Simulation summary

Crystal; Symmetry; Functional; Result
La5Rh2Au5; C2/m; r2SCAN meta-GGA; "shortest Rh–Au bond length 2.74 Å; shortest La–Rh bond length 2.86 Å; shortest La–Au bond length 3.05 Å; distance between nearest gold atoms 3.15 Å"
NbPt6Ga; P4/mmm; r2SCAN meta-GGA; "shortest Nb–Pt bond length 2.77 Å; distance between nearest platinum atoms 2.77 Å; shortest Pt–Ga bond length 2.79 Å"
Sc2FeCoGa4; Pm; r2SCAN meta-GGA; "shortest Co–Ga bond length 2.45 Å; shortest Fe–Ga bond length 2.47 Å; shortest Sc–Co bond length 2.72 Å; shortest Sc–Fe bond length 2.77 Å"
Mg5NiPd6; Immm; r2SCAN meta-GGA; "shortest Ni–Pd bond length 2.65 Å; shortest Mg–Pd bond length 2.66 Å"
Y3Bi2Se; P-3m1; r2SCAN+rVV10; "shortest Y–Se bond length 2.96 Å; shortest Y–Bi bond length 3.10 Å"
V3NiP2; Pm; r2SCAN meta-GGA; "shortest Ni–P bond length 2.20 Å; shortest V–P bond length 2.33 Å"
Fr2PoBr6; Fm-3m; r2SCAN+rVV10; "shortest Po–Br bond length 2.77 Å; shortest Fr–Br bond length 3.90 Å"
NbNi15Si4; P4/mmm; r2SCAN meta-GGA; "shortest Ni–Si bond length 2.42 Å; distance between nearest nickel atoms 2.45 Å; shortest Nb–Ni bond length 2.48 Å"
CuRh2O6; Pmn2_1; r2SCAN meta-GGA; "shortest Rh–O bond length 1.91 Å; shortest Cu–O bond length 1.94 Å"
Y2Co2Ni15; R-3m; r2SCAN meta-GGA; "distance between nearest cobalt atoms 2.29 Å; distance between nearest nickel atoms 2.35 Å; shortest Y–Ni bond length 2.92 Å"
Ba4GeAs4; P-43n; r2SCAN+rVV10; "shortest Ge–As bond length 2.47 Å; shortest Ba–Ge bond length 3.32 Å"
Cs3KHg2Cl8; P-3m1; r2SCAN+rVV10; "shortest Hg–Cl bond length 2.39 Å; shortest K–Cl bond length 2.92 Å; shortest Cs–Cl bond length 3.28 Å"
Zr3TaSe8; R-3m; r2SCAN+rVV10; "shortest Ta–Se bond length 2.61 Å; shortest Zr–Se bond length 2.68 Å"
C7H8N2O8; P-1; r2SCAN+rVV10; "shortest H–O bond length 0.98 Å; shortest C–H bond length 1.08 Å; shortest C–O bond length 1.21 Å; shortest C–N bond length 1.33 Å"
LaInWO6; P-31c; r2SCAN meta-GGA; "shortest W–O bond length 1.93 Å; shortest In–O bond length 2.15 Å; shortest La–O bond length 2.46 Å"
CsAcW2O7; P4/mmm; r2SCAN+U; "shortest W–O bond length 1.74 Å; shortest Ac–O bond length 2.69 Å; shortest Cs–O bond length 3.21 Å"